First-principles data

| Crystal | Space group | Functional | Remark | E_f [eV per atom] |
|---|---|---|---|---|
| Bi₂Sb₂Te₃ | #166 | DFT-LDA | doubtful: it includes the strain energy of another functional's geometry | -0.06 |
| Mo₂Ru₅ | #166 | r2SCAN meta-GGA | - | 0.16 |